[r2SCAN+rVV10] bare (100)-oriented germanium surface with asymmetric dimers in a primitive (2×2) pattern, surface Ge atom (bonded to 3 Ge, and to C of the adsorbate; 0.4 Å below the adsorbate-free surface's top heavy atom) beside reacted ZnEt2 (split into C2H5Zn (on Ge) and C2H5 (on Ge)), θ = 0.78 nm⁻² (remark: other products may be lower): shortest Ge-Ge bond distance = 2.47 Å, upper end of the Ge–Ge bond-length range = 2.50 Å, surface–adsorbate Ge–C bond length = 1.98 Å